We ran GGA-PBEsol on a substitutional gallium impurity at the indium site (Ga_In) (site 4 of 6) in In₃As₂Sb (space group P1, triclinic) (1 in 12) and found that its substitution energy is -0.12 eV.

When VGe₂Sb (space group R3m, rhombohedral) is calculated with DFT-LDA, the bulk elastic modulus is 72 GPa.

We ran PW91 on the (112̄0) surface plane of InAgTe₂ (space group R3m, rhombohedral) (6.6 Å film) (remark: doubtful: it includes the strain energy of another functional's geometry) and found that its γ_surf is 0.10 J/m².

When the (100) surface of RuPb2 (space group P42/mnm) (16.8 Å film) is calculated with GGA-PBE, the computed electronic band gap is 0.00 eV.

When the (010) surface plane of Ga₃InP₄ (space group Cm, monoclinic) (5.9 Å film) is calculated with GGA-PBEsol, the electron affinity χ is 4.96 eV.

When SiO2 (phase not stated) is measured, the mean surface energy is 0.287 J/m² (surface free energy in vacuo). When the (001) surface of stishovite (SiO2) (space group P42/mnm) (5.4 Å film) is calculated with BKS (force field), the γ_surf is 2.86 J/m².

We ran GGA-PBEsol on Mo₃VN₄ (space group P3̄m1, trigonal) (under -1% of biaxial strain in the (0001) plane) and found that its electronic DOS in a window of about ±0.4 eV centered on the Fermi energy is 0.409 states/eV per atom.

When a neutral P vacancy (site 2 of 3) in Al4P3As (space group R3m) (32-atom cell) is calculated with GGA-PBE, the mean outward relaxation of the nearest neighbours around the defect is -0.127 angstrom and the maximum host-atom displacement Δr_max is 0.356 angstrom.

When Na₄SeSO₈ (space group F222, orthorhombic) is calculated with PBEsol+D3(BJ) (remark: doubtful: it includes the strain energy of another functional's geometry), the energy of mixing ΔE_mix (reference states: Na₂SeO₄ and Na₂SO₄, both in space group Fddd) is 3.337 meV per atom.

When a substitutional hafnium impurity at the titanium site (Hf_Ti) in C54 TiGe₂ (space group Fddd, orthorhombic) (8.33% Hf) is calculated with r²SCAN, the electronic DOS in a window of about ±0.4 eV centered on the Fermi energy is 0.363 states/eV per atom.

We ran GGA-PBEsol on SiGeO₄ (space group P1, triclinic) and found that its ε(0) is 4.0.

We ran r²SCAN on TaNb₂CN₂ (space group I4mm, tetragonal) and found that its a-axis lattice constant is 3.134 angstrom and its unit-cell edge length c is 13.40 angstrom.